Simulation summary

r²SCAN predicts that a (1 0 0)-oriented surface of Mg4PdAl (I422) (t_film = 6.7 Å) has a surface energy σ of 0.98 J m-2.
r²SCAN gives a copper dopant on a magnesium site (Cu(Mg)) (site 1 of 2) in clinopyroxene MgGeO3 (C2/c) (1 out of 8) a net magnetic moment of the simulation cell (spin only) of 1 μ_B and a largest local spin magnetic moment μ_spin of 0.725 μ_B.
DD-r2SCANH gives InGa3P2As2 (Pmm2) a calculated largest energy gap near the Fermi level of 1.380 eV and a calculated energy gap between occupied and unoccupied states of 1.380 eV.
PBEsol predicts that La3Pd2NiSn3 (P31m) has an average DOS within approximately ±0.4 eV of the Fermi level of 0.409 states/eV per atom.